Calculated properties

formula & symmetry & case & method & remark & result & experiment \\
\hline
tetragonal NaNdTiO4 & P4/nmm & Nd monovacancy (V(Nd)), Δμ at the growth limit of lowest defect ΔHf & r2SCAN with HSE06 band edges & The perfect crystal gains by a distortion that a defect or a carrier set off in another calculation, so it is probably unstable at 0 K, and these numbers are for the undistorted form & formation energy with Fermi level in mid gap 2.77 eV & - \\
cubic chromium monogermanide & P213 & (110) surface plane, outermost layer Ge, subsurface CrGe & r2SCAN & - & work function 4.69 eV & - \\
α-NaFeO2-type SrHfN2 & R-3m & (10-11) surface plane, outermost layer half a layer of Sr, subsurface N & r2SCAN & The ionisation energy lies outside the usual range, so it may be wrong & surface energy 1.29 J/m2 & - \\
beta-SrCN2 & R-3m & Li on Sr's site & r2SCAN with HSE06 band edges & further charges may be stable & transition level above valence band (0/-1) 1.28 eV; transition level below conduction band (0/-1) 3.10 eV & - \\
beta-tin(II) selenide & - & - & r2SCAN+rVV10 & - & formation energy -0.46 eV/atom & formation enthalpy = -94.5 kJ/mol (β, 298 K) \\
orthorhombic Yb3Pd & Pnma & dilute As solute & r2SCAN & it replaces Pd & heat of solution at saturation 0.55 eV; change of volume 2.4 Å³ per solute atom & - \\
trigonal Sm2O2Se & P-3m1 & (01-11) surface plane, outermost layer O, subsurface Sm & r2SCAN & 4f levels left out & calculated gap at face 2.28 eV & - \\
D03 TaW3 & - & dilute Sn solute & r2SCAN & it replaces W; with a chemical potential of -0.03 eV for the replaced atom & heat of solution from its element 1.73 eV & - \\